Ca3 I2 O4 Si1 in P-1
functional: r2SCAN
crystal density: 3.49 g/cm^3
E_coh: 5.33 eV/atom

CaPd3 in R-3m
functional: r2SCAN
crystal density: 8.16 g/cm^3
energy relative to competing phases: -12 meV per atom
E_coh: 4.17 eV/atom
N(E_F): 0.74 per eV per atom

Pt2Si3 in P63/mmc, (10-10) surface
functional: r2SCAN
workfunction: 4.93 eV

lanthanum scandate (LaScO3) in Imma
functional: r2SCAN
enthalpy of formation: -3.82 eV/atom

SiO2: α-quartz with 1 O and 3 H added, and 1 Si removed, structure 5003ff
functional: r2SCAN
total energy change from the initial state: -0.28 eV

CoIrCl6 in C2/c
functional: HSE06
calculated band gap E_g: 2.41 eV

Ba1 Sb1 Sc1 in I4/mmm
functional: r2SCAN+rVV10, with faces that a learned potential relaxed and DFT didn't
energy of formation of a 5 nm nanocrystal based on surface slabs optimised with an ML potential instead of DFT: -0.821 eV/atom

NaPd3H in Pm-3m
functional: r2SCAN+rVV10
enthalpy of formation: -0.12 eV/atom

6R-lead iodide
functional: an optimally tuned hybrid (PBE-based, with a spin-orbit correction)
calculated lowest direct band gap minus fundamental band gap from the optimally tuned hybrid: 0.00 eV

1T-Nb2CS2
functional: rev-vdW-DF2
crystal density: 5.46 g/cm^3
N(E_F): 0.28 per eV per atom

Br1 Gd1 S1 in Pmmn
functional: r2SCAN+rVV10
enthalpy of formation: -2.25 eV/atom

Si(111) surface with 2/3 ML CH3 and 1/3 ML I at a strain of −1.5%
functional: PBEsol
grafting reaction energy: -0.00909 eV per site

B4 K2 Rh5 in Fmmm
functional: r2SCAN
atomic volume: 14.4 Å^3/atom

KYS2 in R-3m
functional: evGW0 from r2SCAN
evGW0 direct band gap: 5.16 eV

L12 La3In in Pm-3m
functional: r2SCAN
enthalpy of formation: -0.39 eV/atom

Ba1 O5 Zn4 in Cmmm
functional: r2SCAN
hydrogenic donor ionization energy E_D: 7.22 meV
donor Bohr radius: 39.1 Å
effective static dielectric constant seen by a point charge: 26.5

Ac1 Ga1 Ge3 Rh6 in Amm2
functional: r2SCAN
crystal density: 10.64 g/cm^3
energy relative to competing phases: 12 meV per atom
E_coh: 5.33 eV/atom
N(E_F): 0.38 per eV per atom

Al2 B2 Ca1 O7 in R32
functional: r2SCAN+rVV10
enthalpy of formation: -3.08 eV/atom

TlLaTeSe in P3m1
functional: r2SCAN
atomic volume: 35.9 Å^3/atom

O3 Sb1 Tl3 in P2_1/c
functional: DD-r2SCANH with spin-orbit coupling
calculated band gap E_g: 2.66 eV

Ge1 Nb1 Sb1 in P4/nmm, spin polarization neglected
functional: r2SCAN+rVV10
enthalpy of formation: -0.41 eV/atom

thallium metaborate (TlBO2) in Cmc2_1
functional: r2SCAN+rVV10
magnetic moment: 0.00 μ_B/atom

Bi1 Cl6 Tl1 in C2/m
functional: r2SCAN
high-frequency dielectric constant ε_∞ (r2SCAN): 4.74

Si: the Si(001) surface with 1 B, 1 P and 1 H added, and 1 Si removed, structure 7e01d6
functional: r2SCAN
total energy change from the initial state: -0.32 eV

CH3/SiH3-functionalized Si(111) surface (coverages of ⅔ and ⅓, respectively) at a strain of −3%
functional: PBEsol
grafting reaction energy: 0.290 eV per site

⅓ CH3 + ⅓ H + ⅓ N on the C face of 3C-SiC(111) at −0.5% strain
functional: PBEsol
grafting reaction energy: -0.146 eV per site

slab of platinum on palladium (111) subjected to −1 percent strain
functional: VASP (RPBE)
lowest second-layer exchange energy: 0.02 eV
OH adsorption energy relative to the scaling line: 0.31 eV
η_ORR: 0.550 V
dissolution potential: 1.18 V

Pt2 W1 in Immm
functional: r2SCAN
magnetic moment: 0.00 μ_B/atom

Au/Pd(100) system at a strain of −2%, a growth temperature of 310 K and a deposition flux of 0.2 monolayers/s
functional: PBE
activation energy for step descent: 0.483 eV

BaAl4 in I4/mmm
functional: r2SCAN
magnetic moment: 0.00 μ_B/atom

SrLa3Ga5Si in Amm2
functional: r2SCAN
magnetic moment: 0.00 μ_B/atom

crystal of ZnTe grown at anion share 0 and a temperature of 320 °C, with antimony doping of 10^17.5 per cm³
functional: VASP (PBEsol)
remark: an upper limit
compensating charge density (log10 of the value in cm⁻³): 12